Computed values

crystal & symmetry & system & method & result \\
\hline
Cr5SiB2 & I4/mcm & wavelength: 350, thickness: 10 & DFT (PBEsol) & lowest plasma energy E_p over electric-field directions 3.65 eV; plasma frequency anisotropy ω_p,mid/ω_p,max along the principal axes 0.90; R at 350 nm 52 %; localised surface plasmon Q factor (−ε_1/ε_2) for 350 nm light 0.06; L* 77; a* (+ red, − green) -1 \\
monoclinic Ba5 O6 Y1 & #12 & - & r2SCAN meta-GGA & lowest plasma energy E_p over electric-field directions 2.09 eV; plasma frequency anisotropy ω_p,mid/ω_p,max along the principal axes 0.77; solar absorptance of a flat surface 70 %; visible light transmittance of a film 10 nm thick 97 %; localised surface plasmon Q factor (−ε_1/ε_2) for 633 nm light 0.00; R at 633 nm 2 % \\
tetragonal Al1 Tc2 & #139 & wavelength: 350, thickness: 10 & DFT (PBEsol) & lowest plasma energy E_p over electric-field directions 4.31 eV; plasma frequency anisotropy ω_p,mid/ω_p,max along the principal axes 1; R at 350 nm 67 %; localised surface plasmon Q factor (−ε_1/ε_2) for 350 nm light 0.40; L* 80; a* (+ red, − green) 1 \\
hexagonal Hf3 N4 Sr1 & #194 & - & r2SCAN meta-GGA & lowest plasma energy E_p over electric-field directions 4.19 eV; plasma frequency anisotropy ω_p,mid/ω_p,max along the principal axes 1; solar absorptance of a flat surface 37 %; visible light transmittance of a film 10 nm thick 82 %; localised surface plasmon Q factor (−ε_1/ε_2) for 633 nm light 2.74; R at 633 nm 83 % \\
MgHf4N5 & I4/m & wavelength: 633, thickness: 10 & DFT (PBEsol) & lowest plasma energy E_p over electric-field directions 5.35 eV; plasma frequency anisotropy ω_p,mid/ω_p,max along the principal axes 0.70; spectral width of the transparent region above the lowest plasmon frequency 0.56 eV; R at 633 nm 79 %; localised surface plasmon Q factor (−ε_1/ε_2) for 633 nm light 1.98; L* 86 \\
Fe13Ge2 & C2/m & wavelength: 633, thickness: 10 & r2SCAN meta-GGA & lowest plasma energy E_p over electric-field directions 3.80 eV; plasma frequency anisotropy ω_p,mid/ω_p,max along the principal axes 0.94; R at 633 nm 57 %; localised surface plasmon Q factor (−ε_1/ε_2) for 633 nm light 0.22; L* 78; a* (+ red, − green) 1 \\
orthorhombic N3 Sc2 Zr1 & #71 & - & r2SCAN+rVV10 & lowest plasma energy E_p over electric-field directions 5.51 eV; plasma frequency anisotropy ω_p,mid/ω_p,max along the principal axes 1; solar absorptance of a flat surface 40 %; visible light transmittance of a film 10 nm thick 94 %; localised surface plasmon Q factor (−ε_1/ε_2) for 633 nm light 1.32; R at 633 nm 53 % \\
Y4P3S & R-3m & - & r2SCAN+rVV10 & lowest plasma energy E_p over electric-field directions 4.06 eV; plasma frequency anisotropy ω_p,mid/ω_p,max along the principal axes 0.99; solar absorptance of a flat surface 61 %; visible light transmittance of a film 10 nm thick 55 %; localised surface plasmon Q factor (−ε_1/ε_2) for 1550 nm light 4.57; R at 1550 nm 91 % \\
tetragonal ordered ScIn0.75Al0.25 & #123 & wavelength: 1064, thickness: 10 & r2SCAN meta-GGA & lowest plasma energy E_p over electric-field directions 3.10 eV; plasma frequency anisotropy ω_p,mid/ω_p,max along the principal axes 1; R at 1064 nm 60 %; localised surface plasmon Q factor (−ε_1/ε_2) for 1064 nm light 0.23; L* 75; a* (+ red, − green) -1 \\
hexagonal Mo1 Se4 Ta1 & #187 & - & r2SCAN meta-GGA & lowest plasma energy E_p over electric-field directions 0.63 eV; plasma frequency anisotropy ω_p,mid/ω_p,max along the principal axes 1; solar absorptance of a flat surface 65 %; visible light transmittance of a film 10 nm thick 40 %; localised surface plasmon Q factor (−ε_1/ε_2) for 633 nm light 0.00; R at 633 nm 34 % \\
La4TaN5 & I4 & - & r2SCAN meta-GGA & lowest plasma energy E_p over electric-field directions 2.98 eV; plasma frequency anisotropy ω_p,mid/ω_p,max along the principal axes 0.76; solar absorptance of a flat surface 66 %; visible light transmittance of a film 200 nm thick 7 %; localised surface plasmon Q factor (−ε_1/ε_2) for 555 nm light 0.00; R at 555 nm 17 % \\
Sr3Hg2 & P4/mbm & - & r2SCAN meta-GGA & lowest plasma energy E_p over electric-field directions 2.67 eV; plasma frequency anisotropy ω_p,mid/ω_p,max along the principal axes 0.77; solar absorptance of a flat surface 29 %; visible light transmittance of a film 10 nm thick 45.9 %; localised surface plasmon Q factor (−ε_1/ε_2) for 555 nm light 1.15; R at 555 nm 67 % \\
GaTa4Te4Se4 & F-43m & - & r2SCAN meta-GGA & lowest plasma energy E_p over electric-field directions 0.53 eV; plasma frequency anisotropy ω_p,mid/ω_p,max along the principal axes 1; solar absorptance of a flat surface 66 %; visible light transmittance of a film 10 nm thick 48 %; localised surface plasmon Q factor (−ε_1/ε_2) for 633 nm light 0.00; R at 633 nm 33 % \\
Li2PdIn & F-43m & wavelength: 532, thickness: 10 & DFT (PBEsol) & lowest plasma energy E_p over electric-field directions 7.22 eV; plasma frequency anisotropy ω_p,mid/ω_p,max along the principal axes 1; R at 532 nm 74 %; localised surface plasmon Q factor (−ε_1/ε_2) for 532 nm light 2.08; L* 90; a* (+ red, − green) 1 \\
tetragonal Co2 Ge2 Y1 & #139 & wavelength: 633, thickness: 10 & DFT (PBEsol) & lowest plasma energy E_p over electric-field directions 3.17 eV; plasma frequency anisotropy ω_p,mid/ω_p,max along the principal axes 0.66; spectral width of the transparent region above the lowest plasmon frequency 0.00 eV; R at 633 nm 44 %; localised surface plasmon Q factor (−ε_1/ε_2) for 633 nm light 0.00; L* 71 \\
δ-AuSn & P63/mmc & wavelength: 1550, thickness: 10 & r2SCAN meta-GGA & lowest plasma energy E_p over electric-field directions 7.15 eV; plasma frequency anisotropy ω_p,mid/ω_p,max along the principal axes 1; R at 1550 nm 82 %; localised surface plasmon Q factor (−ε_1/ε_2) for 1550 nm light 0.94; L* 92; a* (+ red, − green) -2 \\
tetragonal K1 Nb2 O6 Sr1 & #123 & - & r2SCAN+rVV10 & lowest plasma energy E_p over electric-field directions 3.80 eV; plasma frequency anisotropy ω_p,mid/ω_p,max along the principal axes 0.97; solar absorptance of a flat surface 51 %; visible light transmittance of a film 10 nm thick 98 %; localised surface plasmon Q factor (−ε_1/ε_2) for 633 nm light 0.00; R at 633 nm 2 % \\
triclinic Hf7 N8 & #2 & wavelength: 633, thickness: 10 & r2SCAN meta-GGA & lowest plasma energy E_p over electric-field directions 4.15 eV; plasma frequency anisotropy ω_p,mid/ω_p,max along the principal axes 0.87; spectral width of the transparent region above the lowest plasmon frequency 0.00 eV; R at 633 nm 71 %; localised surface plasmon Q factor (−ε_1/ε_2) for 633 nm light 1.50; L* 80 \\
orthorhombic Nb5 Rh1 Ta6 & #71 & wavelength: 633, thickness: 10 & DFT (PBEsol) & lowest plasma energy E_p over electric-field directions 5.52 eV; plasma frequency anisotropy ω_p,mid/ω_p,max along the principal axes 0.79; R at 633 nm 64 %; localised surface plasmon Q factor (−ε_1/ε_2) for 633 nm light 0.38; L* 82; a* (+ red, − green) 2 \\
NaCl-type ZrSe & - & - & r2SCAN meta-GGA & lowest plasma energy E_p over electric-field directions 8.06 eV; plasma frequency anisotropy ω_p,mid/ω_p,max along the principal axes 1; solar absorptance of a flat surface 16 %; visible light transmittance of a film 200 nm thick 0.00 %; localised surface plasmon Q factor (−ε_1/ε_2) for 555 nm light 2.05; R at 555 nm 79 % \\
monoclinic Ag1 Nd2 Rh1 & #11 & wavelength: 300, thickness: 10 & r2SCAN meta-GGA & lowest plasma energy E_p over electric-field directions 3.40 eV; plasma frequency anisotropy ω_p,mid/ω_p,max along the principal axes 0.91; R at 300 nm 50 %; localised surface plasmon Q factor (−ε_1/ε_2) for 300 nm light 0.462; L* 78; a* (+ red, − green) -1 \\
tetragonal Bi1 In4 Te3 & #139 & wavelength: 633, thickness: 10 & r2SCAN+rVV10 & lowest plasma energy E_p over electric-field directions 5.85 eV; plasma frequency anisotropy ω_p,mid/ω_p,max along the principal axes 1; R at 633 nm 51 %; localised surface plasmon Q factor (−ε_1/ε_2) for 633 nm light 0.00; L* 78; a* (+ red, − green) -1 \\
tetragonal Li2 Nb4 O13 Sr3 & #139 & - & r2SCAN meta-GGA & lowest plasma energy E_p over electric-field directions 0.08 eV; plasma frequency anisotropy ω_p,mid/ω_p,max along the principal axes 1; solar absorptance of a flat surface 57 %; visible light transmittance of a film 10 nm thick 99 %; localised surface plasmon Q factor (−ε_1/ε_2) for 633 nm light 0.00; R at 633 nm 1 % \\
monoclinic S7 Sc5 & #12 & wavelength: 633, thickness: 10 & DFT (PBEsol) & lowest plasma energy E_p over electric-field directions 1.04 eV; plasma frequency anisotropy ω_p,mid/ω_p,max along the principal axes 0.50; R at 633 nm 26 %; localised surface plasmon Q factor (−ε_1/ε_2) for 633 nm light 0.00; L* 63; a* (+ red, − green) -3 \\
tetragonal O2 Sc2 Sr1 & #139 & wavelength: 1550, thickness: 10 & DFT (PBEsol) & lowest plasma energy E_p over electric-field directions 2.10 eV; plasma frequency anisotropy ω_p,mid/ω_p,max along the principal axes 1; R at 1550 nm 74 %; localised surface plasmon Q factor (−ε_1/ε_2) for 1550 nm light 1.88; L* 58; a* (+ red, − green) 3 \\
monoclinic Au3 Li6 Tl1 & #11 & wavelength: 1240, thickness: 10 & r2SCAN meta-GGA & lowest plasma energy E_p over electric-field directions 3.15 eV; plasma frequency anisotropy ω_p,mid/ω_p,max along the principal axes 0.79; R at 1240 nm 79 %; localised surface plasmon Q factor (−ε_1/ε_2) for 1240 nm light 0.67; L* 88; a* (+ red, − green) 1 \\
hexagonal Al1 Cu1 Sm1 & #189 & wavelength: 555, thickness: 10 & DFT (PBEsol) & lowest plasma energy E_p over electric-field directions 2.33 eV; plasma frequency anisotropy ω_p,mid/ω_p,max along the principal axes 0.66; R at 555 nm 57 %; localised surface plasmon Q factor (−ε_1/ε_2) for 555 nm light 0.17; L* 80; a* (+ red, − green) 0.00 \\
trigonal Co6 H1 & #162 & wavelength: 633, thickness: 10 & r2SCAN meta-GGA & lowest plasma energy E_p over electric-field directions 5.15 eV; plasma frequency anisotropy ω_p,mid/ω_p,max along the principal axes 0.97; R at 633 nm 65 %; localised surface plasmon Q factor (−ε_1/ε_2) for 633 nm light 0.18; L* 85; a* (+ red, − green) 1 \\
monoclinic Al1 Mn6 Si1 & #12 & wavelength: 633, thickness: 10 & r2SCAN meta-GGA & lowest plasma energy E_p over electric-field directions 1.91 eV; plasma frequency anisotropy ω_p,mid/ω_p,max along the principal axes 0.88; R at 633 nm 57 %; localised surface plasmon Q factor (−ε_1/ε_2) for 633 nm light 0.00; L* 79; a* (+ red, − green) -1 \\
tetragonal Pr5 Si4 & #92 & wavelength: 633, thickness: 10 & DFT (PBEsol) & lowest plasma energy E_p over electric-field directions 1.11 eV; plasma frequency anisotropy ω_p,mid/ω_p,max along the principal axes 0.79; R at 633 nm 46 %; localised surface plasmon Q factor (−ε_1/ε_2) for 633 nm light 0.00; L* 73; a* (+ red, − green) 1 \\
α-diplatinum silicide & - & wavelength: 633, thickness: 10 & DFT (PBEsol) & lowest plasma energy E_p over electric-field directions 6.05 eV; plasma frequency anisotropy ω_p,mid/ω_p,max along the principal axes 0.66; R at 633 nm 63 %; localised surface plasmon Q factor (−ε_1/ε_2) for 633 nm light 0.34; L* 82; a* (+ red, − green) 0.00 \\
rhombohedral Pd3 Se2 & #155 & wavelength: 550, thickness: 10 & r2SCAN+rVV10 & lowest plasma energy E_p over electric-field directions 3.46 eV; plasma frequency anisotropy ω_p,mid/ω_p,max along the principal axes 0.98; R at 550 nm 64 %; localised surface plasmon Q factor (−ε_1/ε_2) for 550 nm light 0.67; L* 82; a* (+ red, − green) -3 \\